Calculated properties

formula	space group	method	remark	energy relative to the composition-weighted average of InSb and GaSb in their Fm-3m forms [meV atom⁻¹]
cubic ordered In₀.₇₅Ga₀.₂₅Sb	Pm-3m	DFT-PBEsol	doubtful: the cell and its end members may not have kept one structure	20.50